First-principles data

Formula & Symmetry & Method & Result \\
\hline
Mn₂Sr₃O₈ & R-3m & HSE06 & volume per atom 13.8 Å^3/atom \\
Mg3Al2O6 & R3m & GW (G₀W₀@HSE06) & calculated Eg (direct) 6.562 eV \\